{"formula": "AgCuAl2(110)", "sg": "P4mm", "case": "4.0 Å film", "xc": "EAM (force field)", "surface energy [J m-2]": 1.2}
{"formula": "orthorhombic SrSnO3", "sg": "Pnma", "case": "(001) surface, 11.6 Å film", "xc": "CHGNet 0.3.0 (machine-learned potential)", "surface energy [J m-2]": 0.9}